Crystal  System  Functional  Remark  Result
gaseous c-C4H6F2  name: 1,1-difluorocyclobutane  ωB97M-V//ωB97X-D3(BJ)  -  first vertical ionization energy 11.30 eV; IE_ad 10.11 eV
gaseous SiH(SiH3)2  name: hydridobis(silyl)silicon  r2SCAN-D4//ωB97X-D3(BJ)  not checked against measurements  first vertical ionization energy 8.15 eV; vertical first electron affinity 1.34 eV; EA_ad 2.06 eV; anion VDE 2.78 eV
gaseous TeBr(NH2)  name: amidobromotellurium  CCSD(T)//ωB97X-D3(BJ)  not checked against measurements  first vertical ionization energy 8.47 eV; IE_ad 8.29 eV; vertical first electron affinity 0.30 eV; EA_ad 1.53 eV; anion VDE 2.53 eV
gaseous InCl2(NMe3)  name: dichloro(trimethylamine)indium  B2GP-PLYP-D3(BJ)//ωB97X-D3(BJ)  not checked against measurements  first vertical ionization energy 7.71 eV; IE_ad 6.68 eV; vertical first electron affinity 1.76 eV; EA_ad 2.63 eV; anion VDE 3.37 eV
gaseous AlMe2(SH)  name: dimethyl(sulfanyl)aluminium  B2GP-PLYP-D3(BJ)//ωB97X-D3(BJ)  not checked against measurements  first vertical ionization energy 9.75 eV; IE_ad 9.17 eV; EA_ad 0.14 eV; anion VDE 1.02 eV
gaseous InMe(NHtBu)  name: (tert-butylamido)(methyl)indium  PBE0-D3(BJ)//ωB97X-D3(BJ)  not checked against measurements  first vertical ionization energy 6.95 eV; IE_ad 5.82 eV; vertical first electron affinity 0.91 eV; EA_ad 1.50 eV; anion VDE 1.73 eV
gaseous Sn(NH2)  name: amidotin  ωB97M-V//ωB97X-D3(BJ)  not checked against measurements  first vertical ionization energy 6.61 eV; IE_ad 6.58 eV; vertical first electron affinity 0.33 eV; EA_ad 0.52 eV; anion VDE 0.73 eV
gaseous RuOF2  name: difluorooxoruthenium  ωB97M-V//ωB97X-D3(BJ)  not checked against measurements  first vertical ionization energy 10.87 eV; vertical first electron affinity 2.20 eV; EA_ad 2.64 eV; anion VDE 2.91 eV
gaseous SnHMe3  name: hydridotrimethyltin  B2GP-PLYP-D3(BJ)//ωB97X-D3(BJ)  not checked against measurements  first vertical ionization energy 9.81 eV; IE_ad 8.81 eV
gaseous NiCpH  name: (cyclopentadienyl)hydridonickel  r2SCAN-D4//ωB97X-D3(BJ)  not checked against measurements  first vertical ionization energy 8.15 eV; IE_ad (rearranged cation structure) 7.35 eV; anion VDE 1.44 eV
gaseous SiCl3(Me-amd)  name: trichloro(N,N'-dimethylacetamidinato)silane  B2GP-PLYP-D3(BJ)//ωB97X-D3(BJ)  not checked against measurements  first vertical ionization energy 8.97 eV; IE_ad 8.55 eV; EA_ad 0.27 eV; anion VDE 1.69 eV
gaseous TaF3  name: tantalum trifluoride  B2GP-PLYP-D3(BJ)//ωB97X-D3(BJ)  not checked against measurements  first vertical ionization energy 8.29 eV; IE_ad 8.19 eV; vertical first electron affinity 0.39 eV; EA_ad 0.73 eV; anion VDE 1.35 eV
gaseous SeCl(NMe2)  name: chloro(dimethylamido)selenium  ωB97M-V//ωB97X-D3(BJ)  not checked against measurements  first vertical ionization energy 8.78 eV; IE_ad 8.15 eV; AEA (anion consists of loosely bound fragments) 1.64 eV
gaseous P(OH)2  name: dihydroxophosphorus  ωB97M-V//ωB97X-D3(BJ)  not checked against measurements  first vertical ionization energy 7.48 eV; IE_ad 7.00 eV
gaseous Sc(OMe)2  name: dimethoxoscandium  B2GP-PLYP-D3(BJ)//ωB97X-D3(BJ)  not checked against measurements  first vertical ionization energy 5.79 eV; IE_ad 5.71 eV; vertical first electron affinity 0.57 eV; EA_ad 0.63 eV; anion VDE 0.64 eV
gaseous Ni(acac)  name: (acetylacetonato)nickel  r2SCAN-D4//ωB97X-D3(BJ)  not checked against measurements  first vertical ionization energy 7.22 eV; IE_ad 7.10 eV; vertical first electron affinity 0.47 eV; EA_ad 0.51 eV; anion VDE 0.87 eV